Calculated properties

With r2SCAN meta-GGA, we obtain for AuLaGe in No. 186 a mean Bader basin volume V_Bader of La of 22.1 Å^3, a mean Bader basin volume V_Bader of Au of 26.5 Å^3 and a mean Bader basin volume V_Bader of Ge of 23.1 Å^3. Calculations on NbURb2O6 in No. 225 with HSE06 hybrid DFT yield a calculated bandgap energy of 3.56 eV.